Computed values

intermetallic Sc4CoNi2 (space group I4/mmm) was studied in r2SCAN meta-GGA, where its shear modulus equals 48 GPa and its Young's modulus equals 122 GPa.

Na2WO4 (space group Fd-3m) was studied in r2SCAN+U, where its shear modulus equals 34 GPa and its Young's modulus equals 86 GPa.

GdInO3 (space group P63cm) was studied in r2SCAN meta-GGA, where its shear modulus equals 62 GPa and its Young's modulus equals 163 GPa.

Within r2SCAN+rVV10, SrNi2Si (space group Pmmn) is found to have a shear modulus of 33 GPa and a Young's modulus of 88 GPa.

Within r2SCAN+rVV10, LaRhGa4 (space group Cmcm) is found to have a shear modulus of 47 GPa and a Young's modulus of 122 GPa.

Within r2SCAN meta-GGA, intermetallic Pd4Cu3 (space group C2/m) is found to have a shear modulus of 48 GPa and a Young's modulus of 131 GPa.

Within r2SCAN meta-GGA, CaBi4O9 (space group P2/c) is found to have a shear modulus of 42 GPa and a Young's modulus of 108 GPa.

Within r2SCAN meta-GGA, iron germanide (Fe7Ge3) (space group C2/m) is found to have a shear modulus of 53 GPa and a Young's modulus of 142 GPa.

Within r2SCAN+rVV10, intermetallic Ba2Ag5Hg (space group Cmcm) is found to have a shear modulus of 17 GPa and a Young's modulus of 46 GPa.

Within r2SCAN meta-GGA, ordered Ta0.5Nb0.5C (space group R-3m) is found to have a shear modulus of 224 GPa and a Young's modulus of 547 GPa.

Within r2SCAN meta-GGA, strontium gallium germanide (Sr4Ga3Ge) (space group Amm2) is found to have a shear modulus of 25 GPa and a Young's modulus of 60 GPa.

Within r2SCAN meta-GGA, Li2CN2 (space group I4/mmm) is found to have a shear modulus of 16 GPa and a Young's modulus of 42 GPa.